1. O vacancy in the interfacial region of orthorhombic HfO2(100) on amorphous SiO2, 3.0 Å into the orthorhombic HfO2 from interface 2, at a site bonded to 4 Hf: TASK (remark: one site in one model; a metastable level in HSE06; the defect moves or rebonds away from this site; a nearby site is lower; a lower state of another sort isn't counted; the same calculation in HSE06 missed its lab check) transition level above valence band of orthorhombic HfO2 (+2/+1) 3.91 eV